Computed values

cubic Cs3RbI4 (Im-3m)
functional: PET-MAD-S 1.6 (machine-learned potential)
formation energy: -1.89 eV atom⁻¹